| Crystal | Space group | Case | Functional | Remark | Result |
|---|---|---|---|---|---|
| hydroxylated α-Al2O3(0001) surface with 15.3 bridging OH groups per nm² | - | C atom (in C4H13AlNO; bonded to 2 H, N and C) of the adsorbed product of the step O-AlH2(NEtMe2)* + H2O → O-AlH(OH)(NEtMe2)* + H2 (earlier: AlH3(NEtMe2) binds at O-H and loses H as H2), coverage 0.73 per nm² | PBEsol ΔSCF on r2SCAN+rVV10 geometries | not checked against measurements; the product may have lower forms | core-level C 1s binding-energy shift (relative to C bonded to 2 H, N and C in gaseous AlH3(NEtMe2)) -2.03 eV |
| TiC | Fm-3m | cleavage fracture on (311) planes, cut between atomic planes 0.65 Å apart, with C outermost on one side and Ti on the other | r²SCAN | r2SCAN probably overstates the clean faces' magnetism | traction at a rigid opening displacement of 3.6 Å 2.01 GPa |